When the (100) surface of Nb2TiVO8 (Cmmm) (9.9 Å film) is calculated with r²SCAN, the surface energy γ is 1.16 J/m².
We ran optB88-vdW on K2Li3AgV2O8 (P-4) (remark: doubtful: it includes the strain energy of another functional's geometry) and found that its formation energy per atom is -2.40 eV per atom.
When a sheet of YHBrI (P6₃mc) (layer count 3) is calculated with HSE06+D3, the computed Eg is 3.97 eV.
When CrW₂V₅ (I4/mmm) is calculated with HSE06, the near-Fermi-level density of states (DOS, window half-width ≈ 0.2 eV) is 0.880 states/eV per atom.
When substitutional Cl on the Se site (site 1 of 3) in monoclinic diarsenic triselenide (substituted fraction x = 1/24) is calculated with HSE06+D3(BJ), the substitution energy is 0.60 eV.
When AlCoVTi (F-43m) is calculated with r²SCAN, the formation energy per atom is -0.43 eV per atom.
When MoTa₃AsP₃ (Amm2) is calculated with SevenNet-l3i5 (machine-learned potential), the Voigt–Reuss–Hill shear modulus is 102.9 GPa, the aggregate Young's modulus Y (VRH) is 265.4 GPa and the ν (Hill average) is 0.289.
When the (110) surface of AuCu2Zn (Pmm2) (10.8 Å film) is calculated with HSE06 (remark: doubtful: it includes the strain energy of another functional's geometry), the surface energy γ is 1.02 J/m².